crystal & space group & functional & result \\
\hline
Sr6Cu2Sn7 & C2/m & DFT (r2SCAN) & total DOS at the Fermi energy calculated with SOC 0.36 per eV per atom \\
Ca4Pd2Pt & R-3m & DFT (r2SCAN) & total DOS at the Fermi energy calculated with SOC 0.50 per eV per atom \\
W$_2$Y$_2$Ge$_2$C & C2/m & DFT (r2SCAN) & total DOS at the Fermi energy calculated with SOC 0.24 per eV per atom \\
In$_3$AuPd$_4$ & P4/mmm & DFT (r2SCAN) & total DOS at the Fermi energy calculated with SOC 0.35 per eV per atom \\
Mg2PdSn & P4/mmm & DFT (r2SCAN) & total DOS at the Fermi energy calculated with SOC 0.30 per eV per atom \\
Bi$_2$Zr$_3$Te & Cmcm & DFT (r2SCAN) & total DOS at the Fermi energy calculated with SOC 0.17 per eV per atom \\
Hf2ZrZnN & Cmcm & DFT (r2SCAN) & total DOS at the Fermi energy calculated with SOC 0.68 per eV per atom; cohesive energy with SOC 5.77 eV/atom \\
Cu$_2$HfSc & P4/mmm & DFT (r2SCAN) & total DOS at the Fermi energy calculated with SOC 0.72 per eV per atom; cohesive energy with SOC 4.64 eV/atom \\